Co(0001) (clean surface), ordered monolayer of the carboxylic acid C3H6O2 (R-COOH → RCOO* + ½ H2, R = ethyl), Γ = 4.76 molecules nm⁻², 1/cell
functional: rev-vdW-DF2
remark: this kind of calculation missed its lab check; such changes were mostly too negative
work function shift ΔΦ on coating: -1.60 eV

Mo(110) (clean surface), ordered monolayer of the alcohol C12H26O (R-OH → RO* + ½ H2, R = dodecyl), Γ = 3.58 molecules nm⁻², 1/cell
functional: optB88-vdW on rev-vdW-DF2 geometries
remark: this kind of calculation missed its lab check; such changes were mostly too negative; noisy by about 0.05 eV
work function shift ΔΦ on coating: -1.64 eV

bare Ir(111), ordered monolayer of the thiol C12H26S (R-SH → RS* + ½ H2, R = dodecyl), 4.49 molecules per nm², 2 per cell
functional: r²SCAN+rVV10 on rev-vdW-DF2 geometries
remark: this kind of calculation missed its lab check; such changes were mostly too negative
work function shift ΔΦ on coating: -2.10 eV

clean TiN(100) surface, ordered monolayer of the carboxylic acid C13H26O2 (R-COOH → RCOO* + ½ H2, R = dodecyl), Γ = 4.48 molecules nm⁻², 2/cell
functional: r²SCAN+rVV10 on rev-vdW-DF2 geometries
remark: this kind of calculation missed its lab check; such changes were mostly too negative
work function shift ΔΦ on coating: 0.20 eV

Ru(0001) (clean surface), ordered monolayer of the thiol C11H24S (R-SH → RS* + ½ H2, R = undecyl), Γ = 3.97 molecules nm⁻², 1/cell
functional: optB88-vdW on rev-vdW-DF2 geometries
remark: this kind of calculation missed its lab check; such changes were mostly too negative; noisy by about 0.05 eV
work function shift ΔΦ on coating: -2.12 eV

(111)-oriented silicon passivated with one hydrogen atom on each topmost atom, ordered monolayer of the alkyne C12H5F17 (Si-H* + R-C≡CH → Si-CH=CHR*, R = 1H,1H,2H,2H-perfluorodecyl), Γ = 2.61 molecules nm⁻², 1/cell
functional: optB88-vdW on rev-vdW-DF2 geometries
remark: this kind of calculation missed its lab check; such changes were mostly too negative
work function shift ΔΦ on coating (vacuum-level step, excluding band bending): 0.65 eV

α-cristobalite SiO2(101) with 4.9 single silanols per nm², ordered monolayer of the aminosilane C11H19NSi (O-H* + R-SiMe2(NMe2) → O-SiMe2R* + HNMe2, R = benzyl), 2.45 molecules per nm², 2 per cell
functional: r²SCAN+rVV10 on rev-vdW-DF2 geometries
remark: this kind of calculation missed its lab check; such changes were mostly too negative
work function shift ΔΦ on coating (vacuum-level step, excluding band bending): -0.63 eV

Cu(111) (clean surface), ordered monolayer of the phosphonic acid C8H19O3P (R-PO(OH)2 → RPO3H* + ½ H2, R = octyl), Γ = 5.21 molecules nm⁻², 2/cell
functional: rev-vdW-DF2
remark: this kind of calculation missed its lab check; such changes were mostly too negative
work function shift ΔΦ on coating: -1.28 eV

W(110) (clean surface), ordered monolayer of the alkyne C6H10 (R-C≡CH → RCC* + ½ H2, R = butyl), Γ = 3.54 molecules nm⁻², 1/cell
functional: optB88-vdW on rev-vdW-DF2 geometries
remark: this kind of calculation missed its lab check; such changes were mostly too negative; noisy by about 0.05 eV
work function shift ΔΦ on coating: -1.06 eV

clean Cu2O(111) surface, ordered monolayer of the thiol C6H5F9S (R-SH → RS* + H*, R = 1H,1H,2H,2H-perfluorohexyl, H* on a surface anion), Γ = 1.61 molecules nm⁻², 1/cell
functional: optB88-vdW on rev-vdW-DF2 geometries
remark: this kind of calculation missed its lab check; such changes were mostly too negative; a non-stoichiometric surface may be more stable; includes a rearrangement of the surface
work function shift ΔΦ on coating (vacuum-level step, excluding band bending): -1.05 eV

β-Si3N4(0001) (6.0 OH/nm², 6.0 NH/nm²), ordered monolayer of the aminosilane C8H21NSi (O-H* + R-SiMe2(NMe2) → O-SiMe2R* + HNMe2, R = butyl), Γ = 2 molecules nm⁻², 1/cell
functional: optB88-vdW on rev-vdW-DF2 geometries
remark: this kind of calculation missed its lab check; such changes were mostly too negative
work function shift ΔΦ on coating (vacuum-level step, excluding band bending): -1.11 eV

HfO2(-111) (monoclinic, clean surface), ordered monolayer of the thiol C2H6S (R-SH → RS* + H*, R = ethyl, H* on a surface anion), Γ = 4.58 molecules nm⁻², 2/cell
functional: rev-vdW-DF2
remark: this kind of calculation missed its lab check; such changes were mostly too negative; protons moved, so the layer isn't quite the equation's product
work function shift ΔΦ on coating (vacuum-level step, excluding band bending): -0.96 eV